ScCu2 (space group I4/mmm, tetragonal), -0.8% biaxial strain in the (001) plane
functional: GGA-PBE
remark: without LO-TO splitting
top zone-centre optical mode: 251 1/cm

GaAlBSb3 (space group P3m1)
functional: PET-MAD-S 1.6 (machine-learned potential)
remark: without LO-TO splitting
top zone-centre optical mode: 536 1/cm